Formula & Symmetry & Case & Theory & Remark & Result \\
\hline
aqueous oxidation of the Si-H bond of Si(BH3⁻)(SiH3)(OH)-H (a cluster model of silicon with boron) by peracetic acid & - & 3 further explicit waters, etchant at 1 mol/L, one-step oxidation & LC-ωPBE-D3(BJ)/SMD//B3LYP-D4 & this method missed its lab check; B3LYP-D4 and ωB97M-V disagree, so the saddle may be misplaced & activation free energy at 25 °C (largest rise from the reactants or any earlier minimum) 125.8 kJ/mol; log10 of the Eyring rate constant per bond (s⁻¹) at 25 °C and 1 M etchant -9.2 \\
otherwise H-covered 3C-SiC(001)-2×1 & - & reaction C2H2(g) → C2H2* (addition to dangling bonds; one C atom bonds to each site) at the two atoms of one dimer (bare Si and bare Si), 1.52 nm² cell & HSE06-D3(BJ)//r2SCAN+rVV10 & not checked against measurements & product energy referenced to the separated reactants -3.87 eV \\
Ag in place of one Co atom 4.3 Å below the Co/Si-terminated CoSi(100) surface & - & - & BEEF-vdW on rescaled rev-vdW-DF2 geometries & the same calculation in rev-vdW-DF2 missed its lab check on pure metals; the clean slab may be magnetic & E$_f$(Ag_Co) vs. solid Ag and FM bulk Co 3.08 eV \\
β-Si3N4(0001) with 6.0 NH2 and 6.0 NH per nm², then modified (NH2 replaced by Cl: 0.7 per nm²) & - & recoil ejection of Cl from the surface, kick along the outward normal to the Cl atom, which has 1 Cl-Si bond to the surface and lies 0.48 Å below the highest atom, 1.50 nm² cell at 0 K, one trajectory after a recoil of 6.45 eV & r2SCAN molecular dynamics & the fragment may still share charge with the slab where its flight was stopped & outward normal displacement of Cl at t = 8.8 fs 0.51 angstrom; outward normal displacement of Cl at t = 19.3 fs 1.06 angstrom; outward normal displacement of Cl at t = 29.8 fs 1.56 angstrom; outward normal displacement of Cl at t = 40.3 fs 2.02 angstrom; outward normal displacement of Cl at t = 52.3 fs 2.51 angstrom \\
bimolecular gas-phase exchange MoOF$_4$ + AlH(CH$_3$)$_2$ → MoH(O)F$_3$ + Al(CH$_3$)$_2$F & - & - & PBE0-D3(BJ)//ωB97X-D3(BJ) (ωB97X-V for some structures) & not checked against measurements & TS enthalpy at 298 K relative to separated reactants (singlet pathway, step 2 of 2) -91.5 kJ/mol \\
hafnon (hafnium silicate) & - & Vac$_\text{O}$ center, net spin 0 μB at charge +2 and 1 μB at charge +1 & r²SCAN & one charge is never the lowest (negative U); one vibration describes it poorly; such values missed their lab check & Huang–Rhys factor S for relaxation in charge state +2 from the geometry of charge state +1 35; effective phonon energy at charge +2, +2/+1 configuration coordinate 67 meV; Huang–Rhys factor S for relaxation in charge state +1 from the geometry of charge state +2 47; effective phonon energy at charge +1, +2/+1 configuration coordinate 43 meV; full width at half maximum of the emission band at 0 K for electron capture at charge +2 0.41 eV \\
monoclinic hafnium oxide & P2$_1$/c, No. 14 & Si$_\text{Hf}$–N$_\text{O}$ center, charge +2, spin 1/2, on the O site with 3 Hf at a mean 2.08 Å, about C1 symmetry, nucleus: O with 1 Si at 1.71 Å and 2 Hf at 2.15 to 2.19 Å, 2.38 Å from the atom with the most spin & DD-PBE0 on HSE06 geometries & - & isotropic ¹⁷O hyperfine constant A$_{iso}$ -23.6 MHz; ¹⁷O anisotropic HFCC A$_{aniso}$ (A∥ = A$_{iso}$ + 2A_aniso) -6.93 MHz; eQV_zz/h at the ¹⁷O nucleus -3.80 MHz; spin density integrated over the atom's Voronoi cell 0.040 electrons \\
reaction 1/2 [RuF5]2(g) + 5/2 CH3CH2OH(g) → Ru(s) + 5/2 CH3CHO(g) + 5 HF(g) & - & - & ωB97M-V with measured sublimation enthalpies & this method missed its lab check & 298 K reaction enthalpy -2.95 eV \\
a-InGaZnO$_4$ model prepared by cooling at 270 K/ps & - & O atom (bonded to 2 In and 2 Ga; to 2 In and 1 Ga without the defect; 2.66 Å from the defect) at an O vacancy holding one H (charge -1; as H on metal; the missing O was bonded to 2 In, 1 Ga and 1 Zn; nearest metals In at 1.9 Å, Ga at 1.9 Å, Zn at 2.0 Å, In at 2.7 Å and Ga at 3.6 Å) & r²SCAN & such values missed their lab check; a learned potential made the glass; it may ionize in a larger cell; metals trap two of the electrons, and in HSE06 such forms are almost never as stable as charge +1 & ¹⁷O C_Q -2.27 MHz; quadrupole asymmetry parameter η 0.78 \\
half-Heusler CaAuBi & - & - & r2SCAN + Boltzmann transport with electron-phonon scattering & this method missed its lab check on Hall coefficients for a constant mean free path; without dispersion, so weakly bound layers or chains may lie too far apart & ordinary Hall coefficient for ω$_{cτ}$ ≪ 1 at 295 K (R$_H$ < 0 for electrons) -42.3 ×10⁻¹⁰ m³/C; μ$_{Hall}$ (T = 295 K, e-ph scattering only) 120 cm²/Vs \\
ZrO$_2$ (Pca2₁) doped with Ti at 3.12% of the cation sublattice & - & stress-free, one quasi-random Zr31TiO64 cell & r2SCAN+rVV10 & - & effective CN of Ti 5.8; average bond length l$_{av}$ of Ti 2.013 angstrom; effective CN of Zr 6.7; average bond length l$_{av}$ of Zr 2.145 angstrom; effective CN of O 3.4; average bond length l$_{av}$ of O 2.139 angstrom \\
SrPtGe & P2$_1$3, No. 198 & r2SCAN structure & HSE06 + Boltzmann transport with a constant mean free path & not checked against measurements & transverse orbital magnetoresistance Δρ/ρ at Bλ = 100 T nm (averaged over three axes) 1.1 %; transverse orbital magnetoresistance Δρ/ρ at Bλ = 1000 T nm (averaged over three axes) 45 %; orbital Δρ/ρ (B ∥ I, three-axis average, Bℓ = 100 T nm) 0.58 %; orbital Δρ/ρ (B ∥ I, three-axis average, Bℓ = 1000 T nm) 11 % \\
NHN on N-terminated ε-TaN(10$\bar{1}$1) & - & - & rev-vdW-DF2 & - & net Bader charge of the adsorbate -1.44 e; ΔΦ (after minus before adsorption) at one adsorbate per 1.12 nm² -0.12 eV; maximum harmonic vibrational wavenumber of the adsorbate 3337 cm^-1 \\
bare TiN(100) versus amorphous SiO2 with 4.1 OH per nm² & - & initial uptake of Mo(C6H6)2 after the inhibitor (dimethylamino)trimethylsilane (100 Pa; a layer with a one-molecule gap in each cell wherever it stays), precursor at 10 Pa & transition-state theory on optB88-vdW//r2SCAN+rVV10 (no better than guessing on published processes) & r2SCAN+rVV10 missed its lab check on sticking probabilities; first steps on ideal surfaces, not a film's selectivity; one patch of a glass that a learned potential made; the slab has a lower form; this approach missed its lab check on selectivity; uptake on SiO2 is rough & log₁₀(r(TiN(100))/r(SiO$_2$)), T = 150 °C 11.1 \\
Rh adatom on free-standing monovacancy graphene (one C atom missing) & - & - & RPBE on r2SCAN+rVV10 geometries & the same calculation in r2SCAN+rVV10 missed its lab check & binding energy at the most stable site, relative to the free atom (positive = bound) 7.42 eV; saddle-point energy for passing through, measured from the free-atom limit -3.56 eV; energy of the lowest-energy site referenced to the adatom on the pristine sheet -6.52 eV; ΔE$_{TS}$ for passing through the sheet (ref. adatom on pristine sheet) -2.66 eV \\
dinickel silicide (Ni$_2$Si) & Pnma, No. 62 & slip on (101) with slip vector [010], between atomic planes 0.77 Å apart, axes b < a < c & PBEsol on r2SCAN geometries & not checked against measurements & unstable stacking energy, atoms relaxed laterally as well as along the fault normal 768 mJ/m² \\